| Crystal | Space group | Case | Functional | Remark | Result |
|---|---|---|---|---|---|
| (2×2)-O/Ru(0001) (0.25 ML, hcp hollow) | - | surface Ru atom (bonded to 9 Ru, and to N of the adsorbate; 1.2 Å below the adsorbate-free surface's top heavy atom) beside intact adsorbed BuNH2, adsorbate coverage of 0.99 per nm² | r²SCAN+rVV10 | - | shortest bond length Ru-Ru 2.60 Å; longest bond length Ru-Ru 2.72 Å; bond length Ru-N (to the adsorbate) 2.22 Å |
| gaseous B(OH2) | - | name: aquaboron | B2GP-PLYP-D3(BJ)//ωB97X-D3(BJ) | not checked against measurements | anion vertical detachment energy (the anion is in loosely held pieces) 2.57 eV |
| InAs | - | indium-site hafnium, q = +1, without phonon-carrier scattering | HSE06 (partly with r²SCAN force constants) + T-matrix and Boltzmann transport | the same calculation in r2SCAN missed its lab check on dopants that give free carriers; the defect's scattering is probably a little low | lattice thermal conductivity at 300 K (1e17 defects/cm³) 27.2 W/(m K); lattice thermal conductivity at 300 K (1e18 defects/cm³) 27.0 W/(m K); lattice thermal conductivity at 300 K (1e19 defects/cm³) 25.3 W/(m K); lattice thermal conductivity at 300 K (1e20 defects/cm³) 17.5 W/(m K); lattice thermal conductivity at 300 K (1e21 defects/cm³) 7.82 W/(m K) |
| amorphous InGaZnO4 (cooled at 270 K/ps) | - | In atom (bonded to 6 O at 2.08 to 2.40 Å), defect-free, quenched sample 6 | LAK on r²SCAN geometries | such values missed their lab check, which had only other elements; a learned potential made the glass; the sign means little, as η is near 1 | quadrupole coupling C_Q of ¹¹⁵In 187 MHz |
| C14 Laves phase Mg₂Cu₃Si | - | r²SCAN geometry | LAK + Boltzmann transport with a constant relaxation time | the same calculation in r2SCAN missed its lab check on Hall coefficients for a constant mean free path; so anisotropic that a polycrystal's value can lie far from the mean | ordinary weak-field Hall coefficient at 295 K (negative if electron-like) (field along a) 1.46 ×10⁻¹⁰ m³/C; ordinary weak-field Hall coefficient at 295 K (negative if electron-like) (field along c) 0.875 ×10⁻¹⁰ m³/C; ordinary weak-field Hall coefficient at 295 K (negative if electron-like) (averaged over directions) 1.27 ×10⁻¹⁰ m³/C |
| amorphous In-Ga-Zn oxide (In:Ga:Zn = 2:1:3) | - | O atom (bonded to 2 In and 1 Ga; 3.71 Å from the defect) at interstitial H (charge -1; as a hydroxyl; nearest metals Zn at 2.5 Å, Zn at 2.6 Å, In at 2.7 Å, In at 2.9 Å and Zn at 2.9 Å) | LAK on r²SCAN geometries | such values missed their lab check; a learned potential made the glass; it may ionize in a larger cell; metals trap two of the electrons, and in HSE06 such forms are almost never as stable as charge +1 | quadrupole coupling C_Q of ¹⁷O 4.03 MHz |
| clean TiN(100) surface with an adsorbed Fe_6 cluster | - | unreacted on the surface | RPBE | the same calculation in r2SCAN+rVV10 missed its lab check | energy of the heaped or upright form less the flat-lying form -0.75 eV |
| polar orthorhombic ZrO₂ (space group Pca2_1) with 6.25% of the cations replaced by Sc and 3.12% of the anions replaced by F | - | cell and ions relaxed to zero stress, single Zr₃₀Sc₂O₆₂F₂ SQS cell, single-domain state, 1 along the long axis, 3 along P measured from the fluorite phase | LDA | not checked against measurements | elastic constant C11 396 GPa; elastic constant C22 386 GPa; elastic constant C33 373 GPa; elastic constant C23 132 GPa; elastic constant C13 125 GPa; elastic constant C12 162 GPa |
| MoO2Br2 adsorbed on Mo(110) precovered with 6.2 O per nm² | - | 1.12 nm² cell | r²SCAN+rVV10//rev-vdW-DF2 | the same calculation in rev-vdW-DF2 missed its lab check on clean surfaces; the layer rearranges into a higher form than its reference, and a lower one may exist; it may split as it lands | adsorption energy (negative if bound) -4.80 eV; change in adsorption energy from the clean surface (positive if weaker) 1.24 eV |
| amorphous gallium zinc oxide with an atomic Ga:Zn ratio of 2:1 | - | O atom (neighbours Ga at 1.79 Å (which has 3 O), Zn at 1.91 Å (4 O), Zn at 2.07 Å (4 O); 1.72 Å from the defect) at an O vacancy holding one H (charge 0; as H on metal; the missing O was bonded to 2 Ga and 1 Zn; nearest metals Zn at 1.6 Å, Ga at 1.9 Å, Ga at 2.2 Å, Zn at 3.3 Å and Zn at 3.6 Å) | r2SCAN | not checked against measurements; a learned potential made the glass; this form is never the stable one in HSE06 | isotropic ¹⁷O hyperfine coupling -30.4 MHz; principal ¹⁷O hyperfine value (smallest in size) -10.9 MHz; principal ¹⁷O hyperfine value (middle in size) -11.1 MHz; principal ¹⁷O hyperfine value (largest in size) -69.3 MHz |
| diamond cubic Si | Fd-3m | Bi on Si's site next to interstitial H, charge 0, C3v symmetry, atom: the defect's H, with 1 Si as neighbours | r2SCAN | - | single-atom (Einstein) wavenumber (stiffest axis, with all other atoms held) 1811 cm-1; single-atom (Einstein) wavenumber (middle axis, with all other atoms held) 794 cm-1; single-atom (Einstein) wavenumber (softest axis, with all other atoms held) 792 cm-1 |
| O-vacancy defect near the interface of an amorphous Al₂O₃ film on amorphous In₃GaZn₂O₈ | - | distance to interface 2 = 0.4 Å, in a-Al₂O₃, nearest neighbors 2 × Al, 2 × Zn | HSE06 | one site in one model; shallow levels aren't counted; a lower structure may be missing | stable charge across the gap of amorphous In3GaZn2O8 2 e |
| S-doped wurtzite Zn₀.₆₇Mg₀.₃₃O (2.08% anion substitution) | - | zero stress, single Zn₃₂Mg₁₆O₄₇S SQS, monodomain state | LDA | not checked against measurements | elastic constant C11 210 GPa; elastic constant C12 126 GPa; elastic constant C13 112 GPa; elastic constant C33 202 GPa; elastic constant C44 42 GPa |
| amorphous TiO₂ surface with an OH density of 4.1 nm⁻² | - | reaction O-H* + Hf(NMe2)4 → O-Hf(NMe2)3* + HNMe2 (Hf(NMe2)4 = tetrakis(dimethylamido)hafnium) at a full inhibitor layer of 3-hexyne (bound by hexyne + H* → C6H11*; 2.7 per nm²), A = 1.46 nm² per cell | HSE06-D3(BJ)//r²SCAN+rVV10 | not checked against measurements; one patch of a glass that a learned potential made | reaction energy (from the separated reactants to the separated products) -0.35 eV |
| bimolecular gas-phase abstraction step H + Pt(CH₃)₂(CO)₂ → Pt(CH₂)(CH₃)(CO)₂ + H₂ | - | - | ωB97M-V//ωB97X-D3(BJ) | - | Eckart tunneling factor at the highest transition state (100 °C) 4.7; Eckart tunneling factor at the highest transition state (200 °C) 2.6; Eckart tunneling factor at the highest transition state (300 °C) 1.9; Eckart tunneling factor at the highest transition state (400 °C) 1.6 |
| GaN | - | nitrogen-site phosphorus, charge +1, spin 1/2, about C1 symmetry, nucleus: Ga with 4 N at 1.92 to 1.97 Å, 4.98 Å from the atom with the most spin | PBEsol on HSE06 geometries | the isotropic part lacks core polarization | isotropic ⁶⁹Ga hyperfine coupling a -11.2 MHz; axial ⁶⁹Ga hyperfine coupling b (A∥ = a + 2b) 3.51 MHz |